Calculated properties

Compound	System	Method	Remark	Result
AlN	complex formed by a substitutional Ga impurity at the Al site and a substitutional Ge impurity at the Al site, charge 0, spin 1/2, about Cs symmetry, nucleus: N with 4 Al at 1.88 to 1.89 Å, 4.8 Å from the atom with the most spin	hybrid DFT (HSE06)	this charge is never the stable one; rough, as it's sensitive to the k-mesh	isotropic ¹⁴N hyperfine coupling a 8.71 MHz; axial ¹⁴N hyperfine coupling b (A∥ = a + 2b) 0.32 MHz
GaN	complex formed by a substitutional F impurity at the N site and a substitutional Mg impurity at the Ga site, charge 0, spin 1/2, about C1 symmetry, nucleus: N with 4 Ga at 1.94 to 1.96 Å, 1.96 Å from the atom with the most spin	hybrid DFT (HSE06)	this charge is never the stable one	isotropic ¹⁴N hyperfine coupling a 26.4 MHz; axial ¹⁴N hyperfine coupling b (A∥ = a + 2b) 2.86 MHz; quadrupole coupling eQVzz/h of ¹⁴N -0.08 MHz; net spin on the atom (in its Voronoi cell) 0.064 electrons; net s spin on the atom (in its PAW sphere) 0.009 electrons; net p spin on the atom (in its PAW sphere) 0.037 electrons